Computed values

Task: estimate the r²SCAN result for ordered BaIn0.5Ga3.5 (P-4m2, #115).
Answer: ε2 at 3 eV excluding the intraband (Drude) term 18 and ε2 at 5 eV excluding the intraband (Drude) term 5.0

Q: What does r²SCAN give for BaZnSn (P63/mmc, #194)?
A: The ε2 at 0.5 eV excluding the intraband (Drude) term is 7.2, the ε2 at 0.75 eV excluding the intraband (Drude) term is 7.5, the ε2 at 1 eV excluding the intraband (Drude) term is 8.9, the ε2 at 1.25 eV excluding the intraband (Drude) term is 24, the ε2 at 1.5 eV excluding the intraband (Drude) term is 24 and the ε2 at 2 eV excluding the intraband (Drude) term is 11.

Q: What does r²SCAN give for Ca12MgAg6 (Im-3, #204)?
A: The ε2 at 3 eV excluding the intraband (Drude) term is 2.8 and the ε2 at 5 eV excluding the intraband (Drude) term is 2.7.

Q: What does r²SCAN give for HfNbMn4 (F-43m, #216)?
A: The ε2 at 0.5 eV excluding the intraband (Drude) term is 65, the ε2 at 0.75 eV excluding the intraband (Drude) term is 53, the ε2 at 1 eV excluding the intraband (Drude) term is 45, the ε2 at 1.25 eV excluding the intraband (Drude) term is 38, the ε2 at 1.5 eV excluding the intraband (Drude) term is 34 and the ε2 at 2 eV excluding the intraband (Drude) term is 24.

Q: What does r²SCAN give for MgPd2Si (Pnma, #62)?
A: The ε2 at 0.5 eV excluding the intraband (Drude) term is 52, the ε2 at 0.75 eV excluding the intraband (Drude) term is 50, the ε2 at 1 eV excluding the intraband (Drude) term is 34, the ε2 at 1.25 eV excluding the intraband (Drude) term is 23, the ε2 at 1.5 eV excluding the intraband (Drude) term is 19 and the ε2 at 2 eV excluding the intraband (Drude) term is 17.

Task: estimate the r²SCAN result for Ta6WRh (I4/mmm).
Answer: ε2 at 3 eV excluding the intraband (Drude) term 19 and ε2 at 5 eV excluding the intraband (Drude) term 13

Task: estimate the r²SCAN result for LaMgPt2 (R-3m, #166).
Answer: ε2 at 3 eV excluding the intraband (Drude) term 14 and ε2 at 5 eV excluding the intraband (Drude) term 6.1

Task: estimate the r²SCAN result for MnPd2As (Fm-3m).
Answer: ε2 at 3 eV excluding the intraband (Drude) term 15 and ε2 at 5 eV excluding the intraband (Drude) term 9.6

Task: estimate the r²SCAN+U result for LaW4O12 (Im-3m, #229).
Answer: ε2 at 3 eV excluding the intraband (Drude) term 0.20 and ε2 at 5 eV excluding the intraband (Drude) term 6.1

Task: estimate the r²SCAN result for Ba2Pt3Sn4Ge (P-4m2).
Answer: ε2 at 0.5 eV excluding the intraband (Drude) term 84, ε2 at 0.75 eV excluding the intraband (Drude) term 52, ε2 at 1 eV excluding the intraband (Drude) term 32, ε2 at 1.25 eV excluding the intraband (Drude) term 31, ε2 at 1.5 eV excluding the intraband (Drude) term 26 and ε2 at 2 eV excluding the intraband (Drude) term 16

Q: What does r²SCAN give for Au5Zn7 (C2/m)?
A: The ε2 at 0.5 eV excluding the intraband (Drude) term is 99, the ε2 at 0.75 eV excluding the intraband (Drude) term is 80, the ε2 at 1 eV excluding the intraband (Drude) term is 53, the ε2 at 1.25 eV excluding the intraband (Drude) term is 32, the ε2 at 1.5 eV excluding the intraband (Drude) term is 23 and the ε2 at 2 eV excluding the intraband (Drude) term is 15.

Q: What does r²SCAN give for FePd4Cu (Cmmm)?
A: The ε2 at 3 eV excluding the intraband (Drude) term is 10 and the ε2 at 5 eV excluding the intraband (Drude) term is 5.3.